Calculated properties

rev-vdW-DF2//r2SCAN+rVV10 run on benzene adsorbed on a free monolayer of MoS2, coverage 0.72 per nm², intact (remark: not checked against measurements) finished: E_ads (negative for stable adsorption) = -0.48 eV
r2SCAN+rVV10 run on Ta(NtBu)(NEt2)3 adsorbed on bare W(110), coverage 0.67 per nm², intact (remark: this method missed its lab check) finished: E_ads (negative for stable adsorption) = -3.19 eV
r2SCAN+rVV10 run on SiMe3(OMe) adsorbed on α-cristobalite SiO2(101) with 4.9 single silanols per nm², coverage 0.61 per nm², intact (remark: this method missed its lab check) finished: E_ads (negative for stable adsorption) = -0.84 eV
RPBE//rev-vdW-DF2 run on MoCl5 adsorbed on Mo(110) (remark: the same calculation in rev-vdW-DF2 missed its lab check; some starts fell apart, so it may be short-lived) finished: adsorption energy (negative values indicate binding) = -4.09 eV, formation energy relative to Mo(s), HCl(g) and H₂(g) = -4.58 eV
rev-vdW-DF2//r2SCAN+rVV10 run on N adatom on hydroxylated monoclinic ZrO₂(-111) with 4.5 bridging OH per nm², coverage 0.75 per nm² (remark: not checked against measurements) finished: E_ads (negative for stable adsorption) = -1.86 eV, energy of adsorption from half an isolated N₂ molecule = 3.30 eV
vdW-DF2 run on C2H4 adsorbed on TiN(111), with a full layer of O in the places of the next N, coverage 1.08 per nm², intact (remark: not checked against measurements; an idealized termination) finished: E_ads (negative for stable adsorption) = -0.21 eV
rev-vdW-DF2//r2SCAN+rVV10 run on AlMe3 adsorbed on GaN(10-10), with one NH2 on each top Ga and one H on each top N, coverage 1.01 per nm², intact (remark: not checked against measurements; counts from the monomer, though the vapour can be largely dimers) finished: E_ads (negative for stable adsorption) = -1.32 eV
rev-vdW-DF2//r2SCAN+rVV10 run on HfCp(NMe2)3 adsorbed on 4H-SiC(0001), with one H on each top Si atom, coverage 1.02 per nm², intact (remark: not checked against measurements) finished: E_ads (negative for stable adsorption) = -0.58 eV
HSE06-D3//r2SCAN+rVV10 run on GaEt3 adsorbed on fluorinated wurtzite ZnO(10-10), with 11.9 F per nm², coverage 0.75 per nm², intact (remark: not checked against measurements; partly dissociated, with a bond stretched by over 18%; the surface is metastable, as it has a lower form; at best metastable, as a reacted form is lower in r2SCAN+rVV10; a bond of the surface opens) finished: E_ads (negative for stable adsorption) = -1.17 eV
rev-vdW-DF2 run on SiCl₃CH₃/IrSi(011), Si-terminated, axes b < a < c (remark: this method missed its lab check) finished: adsorption energy (negative values indicate binding) = -0.48 eV, E_f (vs. CH₄(g), SiH₄(g), HCl(g), H₂(g)) = -2.86 eV
rev-vdW-DF2 run on CH3N(CH3)CH2CHNCH3 adsorbed on Ni/Si-terminated NiSi(111) (remark: this method missed its lab check) finished: adsorption energy (negative values indicate binding) = -2.77 eV, ΔE_form with CH₄, NH₃ and H₂ gases as the energy reference = 3.23 eV
r2SCAN+rVV10//rev-vdW-DF2 run on Co(CH₂CHCH₂)(CO)₃ on the Co/Si-terminated (100) surface of CoSi at an initial CO coverage of 3.8 nm⁻², 1.56 nm² cell (remark: the same calculation in rev-vdW-DF2 missed its lab check on clean surfaces; the slab's lower magnetic state isn't used) finished: adsorption energy (negative values indicate binding) = -2.56 eV
HSE06-D3//r2SCAN+rVV10 run on hydroxylated α-Al₂O₃(0001) (15.3 bridging OH per nm²) with adsorbed SF₄, coverage 0.73 per nm², intact (remark: not checked against measurements) finished: E_ads (negative for stable adsorption) = -0.67 eV
rev-vdW-DF2//r2SCAN+rVV10 run on butanal adsorbed on β-Si3N4(0001) with 6.0 NH2 and 6.0 NH per nm², coverage 0.67 per nm², intact (remark: not checked against measurements; at best metastable, as a reacted form is lower in r2SCAN+rVV10) finished: E_ads (negative for stable adsorption) = -0.45 eV
ωB97M-V//r2SCAN+rVV10 run on atomic F adsorbed on bare InP(110), coverage 0.68 per nm² (remark: the same calculation in r2SCAN+rVV10 missed its lab check) finished: E_ads (negative for stable adsorption) = -3.16 eV, energy of adsorption from half an isolated F₂ molecule = -2.34 eV
r2SCAN+rVV10//rev-vdW-DF2 run on AlCl₃ on Al/Co-terminated CoAl(110) (remark: the same calculation in rev-vdW-DF2 missed its lab check; some starts fell apart, so it may be short-lived; the slab's lower magnetic state isn't used) finished: adsorption energy (negative values indicate binding) = -2.07 eV, formation energy relative to Al(s), HCl(g) and H₂(g) = -5.19 eV
r2SCAN+rVV10 run on bis(N,N'-diisopropylacetamidinato)iron adsorbed on bare Cu(111), coverage 0.67 per nm², intact (remark: this method missed its lab check; partly dissociated, with a bond stretched by over 18%) finished: E_ads (negative for stable adsorption) = -2.16 eV
HSE06-D3//r2SCAN+rVV10 run on HCl on anatase TiO₂(101) after fluorination to 5.2 terminal and 5.2 bridging F per nm², coverage 0.86 per nm², intact (remark: not checked against measurements) finished: E_ads (negative for stable adsorption) = -0.24 eV
r2SCAN+rVV10 run on acetic acid adsorbed on bare Co(0001), coverage 1.19 per nm², intact (remark: this method missed its lab check) finished: E_ads (negative for stable adsorption) = -0.88 eV
rev-vdW-DF2 run on WOF on tetragonal WSi₂(112) with Si termination (remark: this method missed its lab check) finished: adsorption energy (negative values indicate binding) = -5.93 eV, formation energy relative to W(s), HF(g), H₂O(g) and H₂(g) = -1.82 eV
rev-vdW-DF2//r2SCAN+rVV10 run on SiMe2(NMe2)2 adsorbed on bare Si0.5Ge0.5(100), with buckled dimers (p(2×2)), coverage 0.82 per nm², intact (remark: the same calculation in r2SCAN+rVV10 missed its lab check; one random arrangement of the alloy; at best metastable, as a reacted form is lower in r2SCAN+rVV10) finished: E_ads (negative for stable adsorption) = -1.42 eV
ωB97M-V//r2SCAN+rVV10 run on MoF₆ adsorbed on a free-standing hexagonal BN monolayer, coverage 0.74 per nm², intact (remark: not checked against measurements) finished: E_ads (negative for stable adsorption) = -0.27 eV
RPA+rSE@PBEsol//r2SCAN+rVV10 run on fluorinated m-HfO₂(-111) (18.3 F/nm²) with adsorbed CF₂, coverage 0.76 per nm², intact (remark: not checked against measurements; the surface is metastable, as it has a lower form) finished: E_ads (negative for stable adsorption) = -0.88 eV
RPA@PBEsol//r2SCAN+rVV10 run on AlMe2Cl adsorbed on fluorinated bixbyite In2O3(111), with 3.4 bridging F per nm², coverage 0.56 per nm², intact (remark: not checked against measurements; counts from the monomer, though the vapour can be largely dimers; at best metastable, as a reacted form is lower in r2SCAN+rVV10) finished: E_ads (negative for stable adsorption) = -2.07 eV